Relaxed structures from a DFT study of EtOH adsorbed on hydroxylated α-Al2O3(0001), with 5.1 terminal OH and 5.1 bridging OH per nm²

They can include metastable forms and reference structures, such as a clean host or a free molecule. Learned potentials proposed many of the starting structures, and made any amorphous part.

A slab (Al56C2H34O99), relaxed in r2SCAN+rVV10 with the first 56 atoms held:
191
Lattice="12.5758 0 0 -6.2879 10.891 0 0 0 33" pbc="T T F"
H 12.078 0.426 5.001
H 7.579 1.984 5.002
H 3.086 3.545 5.004
H -1.402 5.098 5.001
H 6.686 6.653 5.001
H 2.189 8.203 5
H -2.3 9.76 5
O 7.993 1.371 5.608
O 3.509 2.935 5.607
O -0.982 4.489 5.608
O 7.103 6.043 5.608
O 2.608 7.595 5.608
O -1.886 9.149 5.608
O 6.199 10.703 5.608
H 1.772 1.181 7.071
H 9.855 2.739 7.071
H 5.361 4.297 7.069
H 0.868 5.855 7.068
H -3.622 7.409 7.069
H 4.464 8.963 7.069
H -0.028 10.52 7.068
Al 7.934 1.521 7.303
Al 3.443 3.078 7.303
Al -1.048 4.633 7.303
Al 7.036 6.189 7.303
Al 2.545 7.744 7.303
Al -1.947 9.3 7.302
Al 6.138 10.855 7.303
O 1.209 1.086 7.858
O 9.293 2.642 7.858
O 4.803 4.198 7.859
O 0.311 5.755 7.858
O -4.18 7.31 7.858
O 3.904 8.866 7.857
O -0.588 10.422 7.856
O 10.981 0.625 8.012
O 3.784 1.529 8.037
O 6.489 2.181 8.012
O -0.707 3.085 8.038
O 1.997 3.737 8.011
O 7.378 4.64 8.038
O -2.493 5.293 8.012
O 2.887 6.196 8.038
O 5.591 6.848 8.012
O -1.605 7.752 8.038
O 1.1 8.405 8.012
O 6.479 9.307 8.038
O -3.392 9.96 8.012
O 1.988 10.864 8.038
Al 5.336 1.127 8.858
Al 0.845 2.683 8.858
Al 8.929 4.239 8.858
Al 4.438 5.795 8.858
Al -0.054 7.351 8.858
Al -4.545 8.906 8.858
Al 3.539 10.462 8.858
Al 2.731 0.518 9.204
Al 10.818 2.079 9.201
Al 6.324 3.635 9.2
Al 1.831 5.19 9.201
Al -2.657 6.743 9.206
Al 5.429 8.298 9.206
Al 0.934 9.855 9.201
O 4.303 0.079 10.101
O 6.745 0.551 10.127
O 9.608 0.962 10.139
O -0.187 1.632 10.097
O 2.256 2.102 10.13
O 5.113 2.521 10.142
O 7.893 3.194 10.093
O 10.338 3.66 10.123
O 0.625 4.071 10.132
O 3.405 4.749 10.099
O 5.846 5.218 10.13
O 8.707 5.632 10.14
O -1.086 6.304 10.095
O 1.358 6.778 10.123
O 4.218 7.191 10.142
O 7 7.856 10.109
O -3.139 8.325 10.13
O -0.274 8.748 10.139
O 2.508 9.416 10.1
O 4.949 9.881 10.131
O -4.765 10.297 10.141
Al 12.564 0 10.95
Al 8.07 1.567 10.94
Al 3.575 3.119 10.952
Al -0.913 4.672 10.959
Al 7.176 6.225 10.967
Al 2.676 7.784 10.954
Al -1.815 9.332 10.958
Al 5.4 1.033 11.456
Al 0.912 2.589 11.457
Al 9 4.155 11.461
Al 4.509 5.703 11.459
Al 0.006 7.255 11.462
Al -4.468 8.786 11.48
Al 3.604 10.368 11.459
O 8.351 0.074 12.275
O 11.22 0.485 12.288
O 1.087 0.956 12.321
O 3.87 1.63 12.287
O 6.721 2.051 12.287
O 9.168 2.516 12.296
O -0.617 3.188 12.273
O 2.241 3.596 12.286
O 4.678 4.07 12.324
O 7.449 4.745 12.267
O -2.262 5.143 12.286
O 0.208 5.611 12.27
O 2.974 6.304 12.272
O 5.827 6.713 12.297
O -1.526 7.865 12.273
O 1.338 8.275 12.293
O 3.778 8.745 12.333
O 6.562 9.401 12.289
O -3.158 9.824 12.294
O -0.715 10.304 12.323
O 8.291 7.166 12.36
Al 2.655 0.514 13.214
Al 10.746 2.089 13.188
Al 6.255 3.643 13.207
Al 1.752 5.191 13.191
Al 5.35 8.29 13.221
Al 0.847 9.859 13.209
Al -2.678 6.694 13.335
Al 8.125 1.495 13.525
Al -1.749 9.232 13.549
Al 6.339 10.798 13.549
Al 3.645 3.025 13.555
Al -0.85 4.63 13.566
Al 7.25 6.125 13.565
Al 2.735 7.695 13.558
O 9.671 1.088 14.346
O 6.995 0.434 14.414
O 2.496 1.973 14.421
O 5.206 2.626 14.404
O -1.967 3.497 14.401
O 0.714 4.179 14.375
O 6.065 5.09 14.416
O 8.742 5.67 14.438
O 1.587 6.635 14.392
O 4.29 7.297 14.394
O -2.901 8.207 14.437
O -0.192 8.854 14.388
O 5.179 9.756 14.429
O -4.691 10.402 14.392
O 7.784 3.116 14.527
O -1.231 6.175 14.462
O -2.121 10.841 14.547
O -0.309 1.489 14.551
O 3.273 4.618 14.552
O 6.864 7.732 14.572
O 2.389 9.284 14.612
Al 0.065 7.231 15.048
Al 5.522 1.056 15.096
Al 1.03 2.627 15.093
Al 4.612 5.742 15.106
Al -4.354 8.852 15.12
Al 3.725 10.442 15.078
H 7.149 2.994 15.247
Al 9.243 4.167 15.221
H 2.658 4.556 15.3
H 1.753 9.166 15.337
H -2.693 10.749 15.326
H 11.733 1.365 15.352
H 6.301 7.633 15.356
H -1.904 5.828 15.867
H 9.498 1.962 16.532
O -2.421 5.249 16.526
O 10.01 0.065 16.735
O 9.19 2.876 16.731
O 5.437 1.125 16.814
O 0.879 2.751 16.799
O 4.524 5.868 16.813
O 0.109 7.343 16.773
O -4.426 8.968 16.828
H 7.02 4.462 16.982
H -1.754 4.787 17.05
H 5.628 0.344 17.335
H 0.749 6.82 17.256
H 1.293 2.118 17.386
H 4.735 5.147 17.403
H -3.907 8.379 17.375
H 7.448 2.03 17.494
H 4.087 10.459 17.466
C 8.172 2.799 17.774
C 7.5 4.141 17.916
H 8.195 4.919 18.227
H 8.676 2.501 18.695
H 6.71 4.06 18.664

A slab (Al56C2H34O99), relaxed in r2SCAN+rVV10 with the first 56 atoms held:
191
Lattice="12.5758 0 0 -6.2879 10.891 0 0 0 33" pbc="T T F"
H 12.078 0.426 5.001
H 7.579 1.984 5.002
H 3.086 3.545 5.004
H -1.402 5.098 5.001
H 6.686 6.653 5.001
H 2.189 8.203 5
H -2.3 9.76 5
O 7.993 1.371 5.608
O 3.509 2.935 5.607
O -0.982 4.489 5.608
O 7.103 6.043 5.608
O 2.608 7.595 5.608
O -1.886 9.149 5.608
O 6.199 10.703 5.608
H 1.772 1.181 7.071
H 9.855 2.739 7.071
H 5.361 4.297 7.069
H 0.868 5.855 7.068
H -3.622 7.409 7.069
H 4.464 8.963 7.069
H -0.028 10.52 7.068
Al 7.934 1.521 7.303
Al 3.443 3.078 7.303
Al -1.048 4.633 7.303
Al 7.036 6.189 7.303
Al 2.545 7.744 7.303
Al -1.947 9.3 7.302
Al 6.138 10.855 7.303
O 1.209 1.086 7.858
O 9.293 2.642 7.858
O 4.803 4.198 7.859
O 0.311 5.755 7.858
O -4.18 7.31 7.858
O 3.904 8.866 7.857
O -0.588 10.422 7.856
O 10.981 0.625 8.012
O 3.784 1.529 8.037
O 6.489 2.181 8.012
O -0.707 3.085 8.038
O 1.997 3.737 8.011
O 7.378 4.64 8.038
O -2.493 5.293 8.012
O 2.887 6.196 8.038
O 5.591 6.848 8.012
O -1.605 7.752 8.038
O 1.1 8.405 8.012
O 6.479 9.307 8.038
O -3.392 9.96 8.012
O 1.988 10.864 8.038
Al 5.336 1.127 8.858
Al 0.845 2.683 8.858
Al 8.929 4.239 8.858
Al 4.438 5.795 8.858
Al -0.054 7.351 8.858
Al -4.545 8.906 8.858
Al 3.539 10.462 8.858
Al 2.732 0.518 9.204
Al 10.818 2.079 9.2
Al 6.323 3.636 9.199
Al 1.831 5.19 9.201
Al -2.657 6.743 9.206
Al 5.43 8.298 9.206
Al 0.934 9.855 9.201
O 4.303 0.079 10.103
O 6.743 0.55 10.125
O 9.608 0.962 10.136
O -0.186 1.632 10.097
O 2.256 2.102 10.13
O 5.112 2.521 10.141
O 7.893 3.195 10.09
O 10.339 3.661 10.121
O 0.626 4.072 10.132
O 3.405 4.749 10.099
O 5.846 5.218 10.13
O 8.706 5.633 10.14
O -1.086 6.305 10.095
O 1.357 6.778 10.123
O 4.218 7.191 10.142
O 7.001 7.856 10.111
O -3.138 8.326 10.133
O -0.274 8.748 10.14
O 2.509 9.415 10.099
O 4.95 9.88 10.131
O -4.765 10.296 10.143
Al 8.069 1.567 10.934
Al 12.564 0.001 10.951
Al 3.575 3.12 10.954
Al -0.912 4.671 10.958
Al 7.175 6.224 10.969
Al 2.676 7.782 10.954
Al -1.815 9.332 10.961
Al 5.399 1.034 11.456
Al 0.913 2.589 11.456
Al 9 4.157 11.458
Al 4.51 5.703 11.46
Al 0.005 7.255 11.462
Al -4.468 8.786 11.483
Al 3.605 10.366 11.457
O 8.351 0.072 12.268
O 11.221 0.483 12.285
O 1.087 0.957 12.323
O 3.867 1.629 12.288
O 6.721 2.05 12.282
O 9.169 2.515 12.287
O -0.616 3.189 12.267
O 2.24 3.597 12.287
O 4.679 4.07 12.324
O 7.451 4.745 12.268
O -2.263 5.144 12.286
O 0.207 5.612 12.271
O 2.974 6.304 12.273
O 5.828 6.715 12.297
O -1.525 7.864 12.277
O 1.338 8.275 12.292
O 3.778 8.746 12.335
O 6.561 9.401 12.294
O -3.158 9.825 12.3
O -0.716 10.303 12.324
O 8.291 7.166 12.364
Al 2.654 0.516 13.218
Al 10.747 2.088 13.177
Al 6.256 3.641 13.214
Al 1.752 5.192 13.192
Al 5.348 8.29 13.225
Al 0.847 9.857 13.205
Al -2.678 6.695 13.338
Al 8.126 1.492 13.512
Al 3.645 3.026 13.556
Al -0.85 4.631 13.563
Al 7.25 6.124 13.567
Al 2.735 7.694 13.56
Al -1.749 9.234 13.554
Al 6.337 10.799 13.552
O 9.671 1.09 14.335
O 6.999 0.43 14.405
O 2.495 1.975 14.426
O 5.202 2.625 14.399
O -1.964 3.492 14.39
O 0.713 4.181 14.374
O 6.065 5.09 14.414
O 8.742 5.667 14.445
O 1.585 6.635 14.393
O 4.288 7.296 14.395
O -2.9 8.207 14.442
O -0.19 8.851 14.39
O 5.175 9.761 14.438
O -4.691 10.404 14.396
O -0.312 1.492 14.546
O 7.781 3.114 14.503
O -1.236 6.171 14.47
O 3.274 4.62 14.555
O 6.863 7.733 14.574
O 2.389 9.284 14.613
O -2.112 10.844 14.564
Al 5.538 1.064 15.1
Al 1.026 2.628 15.092
Al 4.617 5.742 15.11
Al 0.062 7.228 15.051
Al -4.354 8.853 15.123
Al 3.717 10.45 15.076
Al 9.238 4.149 15.203
H 11.715 1.387 15.339
H 7.201 2.96 15.263
H 2.66 4.558 15.304
H 1.744 9.171 15.33
H -2.687 10.749 15.34
H 6.302 7.631 15.36
H -1.919 5.802 15.863
O -2.41 5.201 16.528
H 9.396 1.907 16.595
O 9.963 0.093 16.734
O 9.091 2.841 16.693
O 5.52 1.178 16.816
O 0.851 2.753 16.797
O 4.539 5.876 16.817
O 0.109 7.332 16.776
O -4.429 8.964 16.831
H -1.707 4.739 17.003
H 5.803 0.435 17.349
H 0.758 6.815 17.254
H 1.261 2.125 17.391
H 6.504 3.361 17.383
H 7.497 4.856 17.352
H 4.821 5.175 17.402
H -3.897 8.386 17.378
H 4.019 10.491 17.478
C 7.295 3.923 17.887
C 8.541 3.081 18.014
H 8.322 2.106 18.451
H 9.304 3.578 18.617
H 6.933 4.197 18.88

A slab (Al56C2H34O99), relaxed in r2SCAN+rVV10 with the first 56 atoms held:
191
Lattice="12.5758 0 0 -6.2879 10.891 0 0 0 33" pbc="T T F"
H 12.078 0.426 5.001
H 7.579 1.984 5.002
H 3.086 3.545 5.004
H -1.402 5.098 5.001
H 6.686 6.653 5.001
H 2.189 8.203 5
H -2.3 9.76 5
O 7.993 1.371 5.608
O 3.509 2.935 5.607
O -0.982 4.489 5.608
O 7.103 6.043 5.608
O 2.608 7.595 5.608
O -1.886 9.149 5.608
O 6.199 10.703 5.608
H 1.772 1.181 7.071
H 9.855 2.739 7.071
H 5.361 4.297 7.069
H 0.868 5.855 7.068
H -3.622 7.409 7.069
H 4.464 8.963 7.069
H -0.028 10.52 7.068
Al 7.934 1.521 7.303
Al 3.443 3.078 7.303
Al -1.048 4.633 7.303
Al 7.036 6.189 7.303
Al 2.545 7.744 7.303
Al -1.947 9.3 7.302
Al 6.138 10.855 7.303
O 1.209 1.086 7.858
O 9.293 2.642 7.858
O 4.803 4.198 7.859
O 0.311 5.755 7.858
O -4.18 7.31 7.858
O 3.904 8.866 7.857
O -0.588 10.422 7.856
O 10.981 0.625 8.012
O 3.784 1.529 8.037
O 6.489 2.181 8.012
O -0.707 3.085 8.038
O 1.997 3.737 8.011
O 7.378 4.64 8.038
O -2.493 5.293 8.012
O 2.887 6.196 8.038
O 5.591 6.848 8.012
O -1.605 7.752 8.038
O 1.1 8.405 8.012
O 6.479 9.307 8.038
O -3.392 9.96 8.012
O 1.988 10.864 8.038
Al 5.336 1.127 8.858
Al 0.845 2.683 8.858
Al 8.929 4.239 8.858
Al 4.438 5.795 8.858
Al -0.054 7.351 8.858
Al -4.545 8.906 8.858
Al 3.539 10.462 8.858
Al 2.732 0.518 9.204
Al 10.817 2.079 9.201
Al 6.324 3.635 9.2
Al 1.831 5.19 9.2
Al -2.657 6.744 9.206
Al 5.429 8.298 9.205
Al 0.934 9.855 9.201
O 4.304 0.079 10.102
O 6.745 0.55 10.128
O 9.607 0.962 10.139
O -0.188 1.632 10.098
O 2.255 2.102 10.13
O 5.113 2.52 10.142
O 7.894 3.193 10.094
O 10.338 3.659 10.123
O 0.625 4.071 10.132
O 3.405 4.749 10.098
O 5.846 5.218 10.129
O 8.707 5.633 10.139
O -1.087 6.305 10.095
O 1.357 6.777 10.122
O 4.217 7.191 10.14
O 7.001 7.856 10.107
O -3.138 8.327 10.132
O -0.274 8.748 10.139
O 2.507 9.417 10.1
O 4.949 9.882 10.131
O -4.765 10.298 10.141
Al 12.564 0.001 10.949
Al 8.069 1.566 10.941
Al 3.575 3.119 10.953
Al -0.913 4.672 10.958
Al 7.176 6.225 10.964
Al 2.675 7.783 10.952
Al -1.814 9.333 10.961
Al 5.4 1.033 11.458
Al 0.911 2.59 11.457
Al 9 4.153 11.462
Al 4.509 5.702 11.458
Al 0.005 7.256 11.462
Al -4.466 8.789 11.479
Al 3.604 10.367 11.458
O 8.357 0.073 12.283
O 11.213 0.486 12.294
O 1.086 0.957 12.321
O 3.866 1.63 12.288
O 6.723 2.049 12.285
O 9.171 2.511 12.302
O -0.618 3.188 12.273
O 2.239 3.597 12.287
O 4.678 4.07 12.321
O 7.451 4.745 12.266
O -2.263 5.145 12.284
O 0.206 5.612 12.272
O 2.972 6.302 12.27
O 5.828 6.714 12.293
O -1.526 7.867 12.275
O 1.336 8.274 12.29
O 3.778 8.742 12.328
O 6.562 9.403 12.284
O -3.157 9.827 12.297
O -0.713 10.304 12.326
O 8.29 7.169 12.357
Al 2.655 0.517 13.219
Al 10.748 2.088 13.197
Al 6.255 3.642 13.211
Al 1.752 5.191 13.192
Al 5.349 8.289 13.217
Al 0.849 9.856 13.215
Al -2.681 6.702 13.329
Al 8.123 1.492 13.525
Al 6.339 10.798 13.545
Al 3.644 3.027 13.555
Al -0.851 4.632 13.562
Al 7.247 6.128 13.561
Al 2.734 7.691 13.553
Al -1.748 9.238 13.555
O 6.993 0.433 14.415
O 9.661 1.092 14.392
O 2.492 1.978 14.426
O 5.201 2.628 14.393
O -1.97 3.502 14.395
O 0.71 4.182 14.377
O 6.066 5.092 14.409
O 8.74 5.681 14.436
O 1.585 6.635 14.391
O 4.287 7.296 14.391
O -2.902 8.211 14.438
O -0.193 8.849 14.393
O 5.181 9.753 14.417
O -4.693 10.406 14.392
O -0.318 1.49 14.542
O 7.784 3.119 14.513
O -1.239 6.176 14.465
O 3.273 4.622 14.55
O 6.863 7.734 14.567
O 2.381 9.282 14.592
O -2.114 10.848 14.562
Al 5.533 1.072 15.109
Al 1.021 2.628 15.092
Al 4.618 5.742 15.107
Al 0.063 7.226 15.051
Al -4.357 8.855 15.12
Al 3.727 10.419 15.08
Al 9.238 4.179 15.207
H 11.73 1.368 15.348
H 7.189 2.991 15.268
H 2.664 4.56 15.303
H 1.758 9.162 15.328
H -2.682 10.748 15.343
H 6.301 7.633 15.352
H -1.919 5.826 15.822
H 9.226 1.97 16.325
O -2.408 5.241 16.513
O 9.02 2.867 16.666
O 5.483 1.193 16.82
O 0.818 2.726 16.797
O 4.536 5.866 16.814
O 0.101 7.296 16.778
O -4.44 8.973 16.827
O 3.723 10.798 16.765
H -1.694 4.825 17.014
H 0.783 6.816 17.247
H 5.798 0.476 17.37
H 1.255 2.113 17.388
H 4.838 5.169 17.394
H -3.927 8.387 17.382
H 4.133 10.236 17.423
C 9.289 2.904 18.099
H 10.33 2.609 18.251
H 9.162 3.946 18.384
H 8.463 0.969 18.507
H 7.297 2.3 18.639
C 8.329 2.002 18.83
H 8.522 2.059 19.902

A slab (Al56C2H34O99), relaxed in r2SCAN+rVV10 with the first 56 atoms held:
191
Lattice="12.5758 0 0 -6.2879 10.891 0 0 0 33" pbc="T T F"
H 12.078 0.426 5.001
H 7.579 1.984 5.002
H 3.086 3.545 5.004
H -1.402 5.098 5.001
H 6.686 6.653 5.001
H 2.189 8.203 5
H -2.3 9.76 5
O 7.993 1.371 5.608
O 3.509 2.935 5.607
O -0.982 4.489 5.608
O 7.103 6.043 5.608
O 2.608 7.595 5.608
O -1.886 9.149 5.608
O 6.199 10.703 5.608
H 1.772 1.181 7.071
H 9.855 2.739 7.071
H 5.361 4.297 7.069
H 0.868 5.855 7.068
H -3.622 7.409 7.069
H 4.464 8.963 7.069
H -0.028 10.52 7.068
Al 7.934 1.521 7.303
Al 3.443 3.078 7.303
Al -1.048 4.633 7.303
Al 7.036 6.189 7.303
Al 2.545 7.744 7.303
Al -1.947 9.3 7.302
Al 6.138 10.855 7.303
O 1.209 1.086 7.858
O 9.293 2.642 7.858
O 4.803 4.198 7.859
O 0.311 5.755 7.858
O -4.18 7.31 7.858
O 3.904 8.866 7.857
O -0.588 10.422 7.856
O 10.981 0.625 8.012
O 3.784 1.529 8.037
O 6.489 2.181 8.012
O -0.707 3.085 8.038
O 1.997 3.737 8.011
O 7.378 4.64 8.038
O -2.493 5.293 8.012
O 2.887 6.196 8.038
O 5.591 6.848 8.012
O -1.605 7.752 8.038
O 1.1 8.405 8.012
O 6.479 9.307 8.038
O -3.392 9.96 8.012
O 1.988 10.864 8.038
Al 5.336 1.127 8.858
Al 0.845 2.683 8.858
Al 8.929 4.239 8.858
Al 4.438 5.795 8.858
Al -0.054 7.351 8.858
Al -4.545 8.906 8.858
Al 3.539 10.462 8.858
Al 2.735 0.519 9.205
Al 10.817 2.076 9.202
Al 6.326 3.632 9.201
Al 1.832 5.189 9.2
Al -2.657 6.746 9.206
Al 5.427 8.3 9.202
Al 0.934 9.855 9.203
O 4.304 0.076 10.102
O 6.744 0.547 10.128
O 9.61 0.964 10.137
O -0.187 1.634 10.099
O 2.252 2.104 10.125
O 5.116 2.519 10.137
O 7.899 3.19 10.097
O 10.339 3.661 10.129
O 0.622 4.076 10.139
O 3.404 4.747 10.092
O 5.848 5.216 10.123
O 8.709 5.633 10.14
O -1.088 6.305 10.102
O 1.353 6.77 10.127
O 4.217 7.188 10.138
O 7.001 7.86 10.096
O -3.132 8.332 10.14
O -0.275 8.743 10.146
O 2.509 9.412 10.095
O 4.951 9.882 10.129
O -4.762 10.298 10.145
Al 3.578 3.117 10.944
Al 7.169 6.229 10.947
Al 2.676 7.781 10.95
Al 12.563 0.004 10.956
Al 8.07 1.558 10.952
Al -0.914 4.672 10.956
Al -1.807 9.341 10.978
Al 5.404 1.033 11.464
Al 0.913 2.583 11.462
Al 8.999 4.142 11.462
Al 4.504 5.698 11.455
Al 0.008 7.255 11.465
Al -4.47 8.814 11.466
Al 3.612 10.364 11.458
O 8.364 0.07 12.263
O 11.222 0.485 12.288
O 1.086 0.952 12.323
O 3.859 1.624 12.265
O 6.733 2.046 12.286
O 9.174 2.511 12.318
O -0.624 3.182 12.278
O 2.232 3.604 12.28
O 4.676 4.071 12.303
O 7.46 4.732 12.275
O -2.255 5.157 12.29
O 0.185 5.623 12.322
O 2.966 6.293 12.271
O 5.83 6.708 12.276
O 8.276 7.183 12.324
O -1.522 7.859 12.299
O 1.338 8.265 12.285
O 3.782 8.733 12.316
O 6.564 9.405 12.28
O -3.152 9.828 12.323
O -0.715 10.292 12.328
Al 2.66 0.522 13.241
Al 10.744 2.07 13.22
Al 6.244 3.625 13.222
Al 1.755 5.181 13.218
Al -2.729 6.742 13.23
Al 5.352 8.289 13.211
Al 0.865 9.844 13.206
Al 8.149 1.466 13.547
Al 3.634 3.026 13.528
Al 7.236 6.123 13.538
Al 2.749 7.683 13.548
Al -0.851 4.573 13.555
Al -1.741 9.274 13.604
Al 6.338 10.802 13.553
O 5.172 2.626 14.339
O 7 0.39 14.37
O 9.695 1.051 14.377
O 2.486 1.977 14.382
O -2.009 3.523 14.404
O 0.698 4.171 14.389
O 6.084 5.08 14.396
O 8.779 5.726 14.377
O 1.596 6.632 14.401
O 4.297 7.277 14.377
O -2.894 8.197 14.441
O -0.183 8.832 14.396
O 5.19 9.745 14.411
O -4.692 10.398 14.402
O 6.854 7.718 14.524
O -0.316 1.507 14.56
O 7.769 3.028 14.605
O 3.274 4.615 14.553
O -1.219 6.165 14.567
O 2.386 9.273 14.55
O -2.065 10.866 14.663
Al 5.599 1.121 15.09
Al 1.052 2.621 15.118
Al 9.116 4.177 15.119
Al 4.638 5.728 15.109
Al 0.15 7.277 15.116
Al -4.373 8.83 15.08
Al 3.737 10.395 15.111
H 2.724 4.501 15.346
H 6.303 7.628 15.32
H 1.821 9.176 15.334
H 11.705 1.402 15.35
H 7.258 2.817 15.421
H -1.756 6.035 15.368
H -2.605 10.858 15.515
O 6.081 1.647 16.665
O 1.074 2.675 16.822
O 9.154 4.408 16.81
O 4.586 5.859 16.808
O 0.106 7.371 16.819
O -4.625 8.842 16.794
O 3.622 10.526 16.809
O 3.014 0.218 17.052
H -3.885 10.333 17.094
H 6.671 1.101 17.189
H 1.629 2.003 17.233
H -4.343 8.111 17.347
H -0.888 9.855 17.335
H 9.579 3.799 17.413
H 5.007 5.219 17.382
H 0.558 6.74 17.379
H 4.024 9.903 17.413
C 3.826 0.145 18.246
H -2.068 8.901 18.214
C -1.527 9.848 18.221
H 4.38 1.081 18.283
H 3.157 0.1 19.112
H -0.876 9.852 19.098

A slab (Al56H28O98), relaxed in r2SCAN+rVV10 with the first 56 atoms held:
182
Lattice="12.5758 0 0 -6.2879 10.891 0 0 0 29" pbc="T T F"
H 12.078 0.426 5.001
H 7.579 1.984 5.002
H 3.086 3.545 5.004
H -1.402 5.098 5.001
H 6.686 6.653 5.001
H 2.189 8.203 5
H -2.3 9.76 5
O 7.993 1.371 5.608
O 3.509 2.935 5.607
O -0.982 4.489 5.608
O 7.103 6.043 5.608
O 2.608 7.595 5.608
O -1.886 9.149 5.608
O 6.199 10.703 5.608
H 1.772 1.181 7.071
H 9.855 2.739 7.071
H 5.361 4.297 7.069
H 0.868 5.855 7.068
H -3.622 7.409 7.069
H 4.464 8.963 7.069
H -0.028 10.52 7.068
Al 7.934 1.521 7.303
Al 3.443 3.078 7.303
Al -1.048 4.633 7.303
Al 7.036 6.189 7.303
Al 2.545 7.744 7.303
Al -1.947 9.3 7.302
Al 6.138 10.855 7.303
O 1.209 1.086 7.858
O 9.293 2.642 7.858
O 4.803 4.198 7.859
O 0.311 5.755 7.858
O -4.18 7.31 7.858
O 3.904 8.866 7.857
O -0.588 10.422 7.856
O 10.981 0.625 8.012
O 3.784 1.529 8.037
O 6.489 2.181 8.012
O -0.707 3.085 8.038
O 1.997 3.737 8.011
O 7.378 4.64 8.038
O -2.493 5.293 8.012
O 2.887 6.196 8.038
O 5.591 6.848 8.012
O -1.605 7.752 8.038
O 1.1 8.405 8.012
O 6.479 9.307 8.038
O -3.392 9.96 8.012
O 1.988 10.864 8.038
Al 5.336 1.127 8.858
Al 0.845 2.683 8.858
Al 8.929 4.239 8.858
Al 4.438 5.795 8.858
Al -0.054 7.351 8.858
Al -4.545 8.906 8.858
Al 3.539 10.462 8.858
Al 2.735 0.517 9.206
Al 10.817 2.074 9.199
Al 6.327 3.633 9.204
Al 1.829 5.191 9.198
Al -2.659 6.745 9.202
Al 5.427 8.3 9.203
Al 0.934 9.858 9.205
O 4.309 0.082 10.108
O 6.748 0.557 10.146
O 9.607 0.963 10.146
O -0.183 1.627 10.091
O 2.26 2.101 10.13
O 7.893 3.188 10.109
O 10.333 3.65 10.112
O 0.626 4.069 10.123
O 3.403 4.752 10.098
O 5.847 5.219 10.132
O 8.7 5.631 10.131
O -1.088 6.306 10.088
O 1.358 6.782 10.119
O 4.213 7.189 10.145
O 6.998 7.859 10.1
O -3.138 8.329 10.129
O -0.273 8.753 10.137
O 2.504 9.42 10.104
O 4.946 9.878 10.126
O -4.763 10.297 10.14
O 5.118 2.522 10.152
Al -0.918 4.667 10.935
Al 6.274 10.888 10.945
Al 8.077 1.557 10.98
Al 3.573 3.121 10.953
Al 7.177 6.235 10.953
Al 2.669 7.79 10.96
Al -1.81 9.334 10.966
Al 5.411 1.034 11.475
Al 0.916 2.583 11.453
Al 8.995 4.14 11.451
Al 4.495 5.717 11.451
Al 0.007 7.254 11.458
Al -4.462 8.802 11.475
Al 3.6 10.365 11.464
O -0.618 3.177 12.248
O -2.278 5.13 12.247
O 0.22 5.599 12.239
O 8.358 0.086 12.298
O 11.226 0.476 12.274
O 1.095 0.956 12.32
O 3.875 1.636 12.299
O 6.737 2.069 12.332
O 9.17 2.515 12.337
O 2.24 3.592 12.288
O 4.659 4.085 12.311
O 7.458 4.739 12.283
O 2.959 6.301 12.285
O 5.824 6.713 12.292
O 8.286 7.174 12.334
O -1.519 7.885 12.261
O 1.327 8.269 12.298
O 3.77 8.735 12.324
O 6.564 9.399 12.277
O -3.148 9.837 12.295
O -0.697 10.307 12.353
Al 2.661 0.518 13.227
Al 10.766 2.057 13.185
Al 6.212 3.664 13.163
Al 1.745 5.19 13.195
Al 5.337 8.294 13.217
Al 0.867 9.854 13.245
Al -2.67 6.722 13.288
Al -0.839 4.615 13.512
Al 7.234 6.151 13.545
Al -6.229 10.788 13.541
Al 8.163 1.502 13.611
Al 3.637 3.03 13.563
Al 2.711 7.681 13.57
Al -1.73 9.251 13.571
O -1.282 6.129 14.334
O 7.003 0.435 14.445
O 9.72 1.046 14.384
O 2.495 1.984 14.444
O 5.224 2.655 14.384
O -1.935 3.476 14.373
O 0.713 4.177 14.354
O 6.086 5.076 14.399
O 8.731 5.771 14.433
O 1.544 6.643 14.436
O 4.279 7.286 14.39
O -2.897 8.226 14.421
O -0.193 8.818 14.446
O 5.189 9.744 14.407
O -4.684 10.405 14.39
O -0.305 1.485 14.52
O 3.275 4.631 14.557
O 6.855 7.741 14.558
O 2.369 9.287 14.551
O -2.094 10.867 14.574
O 7.968 3.099 14.814
Al -0.054 7.136 15.039
Al 5.552 1.106 15.126
Al 1.011 2.632 15.09
Al 9.33 4.312 15.072
Al 4.636 5.738 15.109
Al -4.35 8.852 15.114
Al 3.739 10.387 15.116
H 11.699 1.395 15.299
H 2.666 4.576 15.311
H 6.299 7.65 15.349
H 1.768 9.168 15.302
H 7.198 3.168 15.397
H -2.655 10.76 15.359
H -1.792 5.605 16.649
O -2.393 4.78 16.703
O -0.508 6.777 16.704
O 5.462 1.263 16.826
O 0.713 2.769 16.778
O 4.595 5.874 16.812
O -4.454 8.962 16.818
O 3.658 10.478 16.821
H -1.77 4.088 16.98
H 5.917 0.673 17.425
H 1.054 2.148 17.421
H 4.904 5.191 17.404
H -3.955 8.388 17.397
H 4.143 9.873 17.381
H 0.033 6.894 17.485
